DFT results

When the (11-20) surface of CePdSb (P63/mmc) (9.1 Å film) is calculated with DFT-PBEsol, the electron work function is 3.75 eV. We ran hybrid DFT (HSE06) on HfTi2TaN4 (P3m1) and found that its ΔEf is -1.58 eV atom⁻¹. When the (110) surface of TaCo (Cmcm) (8.5 Å film) is calculated with DFT-PBEsol, the density of states within about 0.2 eV of the Fermi energy is 1.059 states/eV per atom. We ran MACE-MPA-0 (machine-learned potential) on S4SnZr (Imma) and found that its B0 is 40 GPa. We ran r2SCAN+SOC on substitutional Pb on the Al site in Al2C4NbTi5 (P-3m1) (with 25% lead) and found that its density of states within about 0.4 eV of the Fermi energy is 0.326 states/eV per atom. We ran HISS on a neutral vacant Co site (next to 12 Co) in Co7Ir (Fm-3m) (periodic cell with 32 atoms) and found that its density of states within about 0.4 eV of the Fermi energy is 0.245 states/eV per atom, its spin polarisation near the Fermi level is -34.02 % and its largest local spin magnetic moment μ_spin is 2.197 μB. When a neutral vacant Ge site (site 1 of 3) in Ge3NiPd4Pt (P1) (27-atom cell, chemical potentials of the pure elements) is calculated with N12 (remark: doubtful: it includes the strain energy of another functional's geometry), the defect formation enthalpy ΔHf is 3.03 eV. We ran DFT-PBEsol on Bi2FeHfO6 (P21/c) and found that its B0 is 151 GPa. When the (11-20) surface plane of HgS2SeZn2 (P3m1) (film 4.0 angstroms in thickness) is calculated with HISS+SOC, the calculated Eg (direct) is 3.366 eV. When Mo3Ti4 (R-3m) is calculated with WC, the calculated band-gap energy is 0.00 eV. We ran DFT (LDA) on the (100) surface plane of Co2PtW (I-4m2) (film 7.3 angstroms in thickness) (remark: doubtful: it includes the strain energy of another functional's geometry) and found that its E_surf is 3.48 J/m². When Mo5N8Ta2W (P3m1) is calculated with hybrid DFT (HSE06), the density of states within about 0.4 eV of the Fermi energy is 0.279 states/eV per atom. When an isolated sheet of BiGaGeTe4 (R3m) (layer count 2) is calculated with DFT (LDA), the calculated band-gap energy is 0.00 eV. When CFSr (C2/m) is calculated with DFT-PBEsol, the calculated band-gap energy is 3.45 eV. We ran DFT-PBEsol on neutral antisite N on the C sublattice (site 1 of 4) in C4Hf6N3Nb (Cm) (periodic cell with 42 atoms) and found that its density of states within about 0.4 eV of the Fermi energy is 0.222 states/eV per atom. When the neutral Sc self-interstitial in Pt2Sc3Sn3 (P31m) (24-atom cell, chemical potentials of the pure elements) is calculated with BEEF-vdW (remark: doubtful: it includes the strain energy of another functional's geometry), the defect formation enthalpy ΔHf is 1.48 eV. When the (100) surface of Ni5In (Cmmm) (7.3 Å film) is calculated with GAM (remark: doubtful: it includes the strain energy of another functional's geometry), the E_surf is 1.80 J/m². We ran TM on the (010) surface of Au6AgIn3 (P21/m) (4.6 Å film) and found that its electron work function is 4.45 eV. We ran r2SCAN+rVV10 on the (110) surface of ZrCuGa (F-43m) (12.5 Å film) and found that its density of states within about 0.2 eV of the Fermi energy is 0.402 states/eV per atom. When HfPt2Se8Ti (C2) is calculated with rVV10 (remark: doubtful: the gap is so narrow that the bands may be inverted), the CBM effective mass is 0.40 m_e. When Si substituting for Zn in wurtzite ZnS (P63mc) (1 in 18) is calculated with DFT (r2SCAN), the a is 3.797 Å, the lattice constant c is 6.359 Å, the mean dopant-site bond length (CN = 4) is 2.515 Å and the relative change in mean atomic volume is 1.404 %. When substitutional Te on the S site (site 1 of 4) in 6R-S2Ta (R3m) (1-in-16 replacement) is calculated with r2SCAN+rVV10 (remark: doubtful: the cells may differ in a second way, such as a distortion that only some of them made, so their differences needn't come from the stated change), the density of states within about 0.4 eV of the Fermi energy is 0.482 states/eV per atom. We ran DFT (LDA) on substitutional As on the Sn site (next to 4 Ag, 2 Cu and 8 Ni) in AgCu3Ni8Sn4 (P4/mmm) (1-in-8 replacement) (remark: doubtful: it includes the strain energy of another functional's geometry) and found that its substitutional energy is -0.04 eV. We ran r2SCAN+SOC on the (100) surface plane of BaCa (P4/nmm) (film 11.7 angstroms in thickness) (remark: doubtful: it includes the strain energy of another functional's geometry) and found that its E_surf is 0.42 J/m².